Computed values

According to ωB97X-D3(BJ), the transition state for gas-phase oxidative addition of NH3 to Ni(PF3)3 to give NiH(NH2)(PF3)3 (triplet channel) has a N-H distance (breaking bond) of 1.55 Å, a N-H Mayer bond order (breaking bond) of 0.29, a Ni-N distance (forming bond) of 2.03 Å, a Ni-N Mayer bond order (forming bond) of 0.50, a Ni-H distance (forming bond) of 1.67 Å and a Ni-H Mayer bond order (forming bond) of 0.47. According to ωB97M-V//ωB97X-D3(BJ), the gas-phase dissociation Rh(MeCp)⁺ → Rh⁺ + MeCp (remark: not checked against measurements; unsure, as CCSD(T) disagrees; an atom's spin-orbit lowering may be too small) has a dissociation energy at 0 K of 4.00 eV.